DFT results

When the (100) surface plane of NbWO<sub>4</sub> (Cmmm) (slab thickness = 14.1 Å) is calculated with PET-OMAD-S (machine-learned potential), the surface energy is 1.6 J/m2.

We ran RPBE on the (010) surface of InGa2Al2As5 (Imm2) (4.0 Å film) (remark: doubtful: it includes the strain energy of another functional's geometry) and found that its surface energy is 0.4 J/m2.

When the (11-20) surface plane of Cd<sub>2</sub>Zn<sub>3</sub>S<sub>5</sub> (R3m) (slab thickness = 6.0 Å) is calculated with rev-vdW-DF2 (remark: doubtful: it includes the strain energy of another functional's geometry), the surface energy is 0.5 J/m2.

When the (101) surface plane of Na<sub>4</sub>SSe (P4/mmm) (slab thickness = 11.5 Å) is calculated with LAK (remark: doubtful: it includes the strain energy of another functional's geometry), the surface energy is 0.3 J/m2.

When the (11-20) surface plane of ZrNbN<sub>2</sub> (P-6m2) (slab thickness = 4.6 Å) is calculated with PET-OMat-S (machine-learned potential), the surface energy is 2.1 J/m2.

We ran PET-OMat-S (machine-learned potential) on the (010) surface of Al6As4SbP (Cm) (12.3 Å film) and found that its surface energy is 0.7 J/m2.

We ran PBE on the (001) surface plane of C54 titanium disilicide (Fddd) (slab thickness = 10.6 Å) and found that its surface energy is 1.9 J/m2.

We ran SevenNet-l3i5 (machine-learned potential) on the (110) surface plane of Li<sub>2</sub>CaSi (P4/mmm) (slab thickness = 5.0 Å) and found that its surface energy is 0.3 J/m2.

When the (110) surface of RuNiSi2 (P4/mmm) (6.2 Å film) is calculated with AM05 (remark: doubtful: it includes the strain energy of another functional's geometry), the surface energy is 1.5 J/m2.

We ran RPBE on the (010) surface plane of PtPdGeSi (P2<sub>1</sub>/m) (slab thickness = 3.6 Å) (remark: doubtful: it includes the strain energy of another functional's geometry) and found that its surface energy is 0.8 J/m2.

When the (100) surface plane of VGeO<sub>4</sub> (Cmmm) (slab thickness = 6.3 Å) is calculated with MACE-MPA-0 (machine-learned potential), the surface energy is 0.6 J/m2.

We ran PBE+D3(BJ) on the (100) surface plane of Ga<sub>2</sub>BAsSb<sub>2</sub> (Imm2) (slab thickness = 5.9 Å) (remark: doubtful: it includes the strain energy of another functional's geometry) and found that its surface energy is 0.7 J/m2.